First-principles data

Cs2AuP (Cmcm) by DFT (r2SCAN) => theoretical band gap 0.96 eV